Computed values

CH3CCHC* → CH2CCHC* + H* on Ir(100)
functional: rev-vdW-DF2
remark: not checked against measurements
ΔE of reaction with adsorbates at infinite separation: -0.16 eV

AlN(0001), with three F for every four top Al atoms, Cl atom (in ClH2Si; bonded to Si, and to Al of the surface) of reacted SiH2Cl2 (split into ClH2Si (on Al and F) and Cl (on Al)), coverage 1.00 per nm²
functional: PBEsol ΔSCF on r2SCAN+rVV10 geometries
remark: its lab check passed, but had no case like this; the slab has an unscreened polarization field; the slab's own field lowers the top's lines by roughly 0.55 eV against the substrate's; other products may be lower
Cl 2p3/2 BE (vs. E_vac of the adsorbate-free surface, one-point calibration to experiment): 207.04 eV

4H-silicon carbide, F–Mg defect pair (FC–MgSi), 4H polytype, charge 0, spin 1/2, on the hexagonal site of C and the quasi-cubic site of Si, about C1 symmetry, nucleus: F with 2 Si at 1.80 to 2.03 Å and 1 Mg at 2.06 Å, part of the defect, 2.62 Å from the atom with the most spin
functional: PBEsol on HSE06 geometries
remark: this charge is never the stable one; in a test radical the isotropic part was over 25% off the all-electron value
isotropic part of the fluorine-19 hyperfine coupling: 1327 MHz
anisotropic ¹⁹F hyperfine constant b (A∥ = a + 2b): 53.6 MHz

gas-phase dissociation YCl2(OtBu) → YCl(OtBu) + Cl
functional: PBE0-D3(BJ)//ωB97X-D3(BJ)
remark: not checked against measurements
BDE(0 K): 5.20 eV

a-In–Ga–Zn–O with cation ratio In:Ga:Zn = 2:1:1, O atom (bonded to 2 In and 2 Ga; 3.24 Å from the defect) at an O vacancy holding one H (charge -1; as H on metal; the missing O was bonded to 1 In, 2 Ga and 1 Zn; nearest metals Ga at 1.6 Å, Ga at 1.6 Å, Zn at 2.1 Å, In at 2.1 Å and In at 3.7 Å)
functional: LAK on r2SCAN geometries
remark: such values missed their lab check; a learned potential made the glass; it may ionize in a larger cell; metals trap two of the electrons, and in HSE06 such forms are almost never as stable as charge +1; the sign means little, as η is near 1
oxygen-17 quadrupolar coupling C_Q: -1.91 MHz

bare θ-TaN(0001), ending in Ta, ordered monolayer of the amine C12H27N (R-NH2 → RNH2*, R = dodecyl), 4.48 molecules per nm², 1 per cell
functional: BEEF-vdW on rev-vdW-DF2 geometries
remark: this kind of calculation missed its lab check; such changes were mostly too negative
WF shift vs. uncoated substrate: -2.81 eV

gaseous Ta(NtBu)H3, name: (tert-butylimido)trihydridotantalum
functional: binary-encounter-Bethe (BEB) theory on G0W0 levels//ωB97X-D3(BJ)
remark: not checked against measurements
total electron ionization (EI) cross-section maximum: 20.4 Å²
electron energy E_max at peak ionization cross section: 70 eV

hexagonal La2O3 [P-3m1], C on La's site, net spin 2 μB at charge -3 and 1 μB at charge -4
functional: r2SCAN
remark: the same atoms are lower as another defect; such energies were too low in their lab check
vertical absorption energy for exciting an electron from the defect at charge -4 to the conduction band: 1.63 eV